Computed values

LiCoF4 (space group P21/c) by PBE+U -> net magnetic moment 0.00 μB/atom